Computed values

r2SCAN+rVV10//rev-vdW-DF2 run on reaction RhCp(CO)2(g) → Rh(s) + 19/4 C(s) + CO2(g) + 5/4 CH4(g) (remark: this method missed its lab check, putting depositions too far uphill) finished: electronic energy change of the reaction, ΔE = -3.61 eV, reaction free energy ΔG(T = 200 °C, p_i = 1 bar for each gas) = -4.04 eV, reaction free energy ΔG(T = 300 °C, p_i = 1 bar for each gas) = -4.12 eV, reaction free energy ΔG(T = 400 °C, p_i = 1 bar for each gas) = -4.20 eV
r2SCAN+rVV10//rev-vdW-DF2 run on reaction RhCp(CO)2(g) + 5 NH3(g) → Rh(s) + 5 HCN(g) + 2 CO(g) + 15/2 H2(g) (remark: this method missed its lab check, putting depositions too far uphill) finished: electronic energy change of the reaction, ΔE = 12.63 eV, reaction free energy ΔG(T = 200 °C, p_i = 1 bar for each gas) = 5.32 eV, reaction free energy ΔG(T = 300 °C, p_i = 1 bar for each gas) = 4.18 eV, reaction free energy ΔG(T = 400 °C, p_i = 1 bar for each gas) = 3.03 eV
optB88-vdW//rev-vdW-DF2 run on reaction TiCpCl3(g) + 12 Al(CH3)2Cl(g) → Al3Ti(s) + 6 Al(CH3)Cl2(g) + 3 AlCl(g) + 5/2 C2H2(g) + 18 CH3(g) (remark: this method missed its lab check, putting depositions too far uphill) finished: electronic energy change of the reaction, ΔE = 42.75 eV, reaction free energy ΔG(T = 200 °C, p_i = 1 bar for each gas) = 30.22 eV, reaction free energy ΔG(T = 300 °C, p_i = 1 bar for each gas) = 28.01 eV, reaction free energy ΔG(T = 400 °C, p_i = 1 bar for each gas) = 25.82 eV
r2SCAN+rVV10//rev-vdW-DF2 run on reaction 3 MoCl5(g) + 6 SiH3CH3(g) → Mo3Si(s) + 5 SiCl3CH3(g) + 17/2 H2(g) + CH4(g) (remark: this method missed its lab check, putting depositions too far uphill) finished: electronic energy change of the reaction, ΔE = -13.23 eV, reaction free energy ΔG(T = 200 °C, p_i = 1 bar for each gas) = -15.63 eV, reaction free energy ΔG(T = 300 °C, p_i = 1 bar for each gas) = -16.08 eV, reaction free energy ΔG(T = 400 °C, p_i = 1 bar for each gas) = -16.55 eV
optB88-vdW//rev-vdW-DF2 run on reaction Ir(C2H4)2(acac)(g) + 1/2 chd(g) → Ir(s) + Hacac(g) + 1/2 C6H6(g) + 2 C2H4(g), Hacac: acetylacetone (enol), acac: acetylacetonate, chd: 1,3-cyclohexadiene (remark: this method missed its lab check, putting depositions too far uphill) finished: electronic energy change of the reaction, ΔE = -0.50 eV, reaction free energy ΔG(T = 200 °C, p_i = 1 bar for each gas) = -2.17 eV, reaction free energy ΔG(T = 300 °C, p_i = 1 bar for each gas) = -2.48 eV, reaction free energy ΔG(T = 400 °C, p_i = 1 bar for each gas) = -2.79 eV
r2SCAN+rVV10//rev-vdW-DF2 run on reaction Zn(C2H5)2(g) + MoO2Br2(g) → Mo(s) + ZnBr2(g) + C2H6(g) + 2 CO(g) + 2 H2(g) (remark: this method missed its lab check, putting depositions too far uphill) finished: electronic energy change of the reaction, ΔE = 2.12 eV, reaction free energy ΔG(T = 200 °C, p_i = 1 bar for each gas) = -0.76 eV, reaction free energy ΔG(T = 300 °C, p_i = 1 bar for each gas) = -1.27 eV, reaction free energy ΔG(T = 400 °C, p_i = 1 bar for each gas) = -1.77 eV
RPBE//rev-vdW-DF2 run on reaction 31/2 [NiCl2]2(g) + 7 H2(g) + 12 SiH4(g) → Ni31Si12(s) + 62 HCl(g) (remark: this method missed its lab check, putting depositions too far uphill) finished: electronic energy change of the reaction, ΔE = -39.38 eV, reaction free energy ΔG(T = 200 °C, p_i = 1 bar for each gas) = -51.38 eV, reaction free energy ΔG(T = 300 °C, p_i = 1 bar for each gas) = -53.80 eV, reaction free energy ΔG(T = 400 °C, p_i = 1 bar for each gas) = -56.25 eV
RPBE//rev-vdW-DF2 run on reaction Co(acac)2(g) + 2 SiH4(g) → CoSi2(s) + 2 CH3CCH(g) + C2H4(g) + 2 CO(g) + 3 H2(g) + 2 H2O(g), acac: acetylacetonate (remark: this method missed its lab check, putting depositions too far uphill) finished: electronic energy change of the reaction, ΔE = 3.49 eV, reaction free energy ΔG(T = 200 °C, p_i = 1 bar for each gas) = -1.90 eV, reaction free energy ΔG(T = 300 °C, p_i = 1 bar for each gas) = -2.93 eV, reaction free energy ΔG(T = 400 °C, p_i = 1 bar for each gas) = -3.97 eV